First-principles data

formula; space group; system; theory; calculated band gap Eg [eV]
Ge2O8TiZr; Pmm2; keeping the Hf2ZrTiO8 lattice; DFT (PBEsol); 0.60
C2HfTa3; P6_3/mmc; keeping the Ta3AlC2 lattice; AM05; 0.00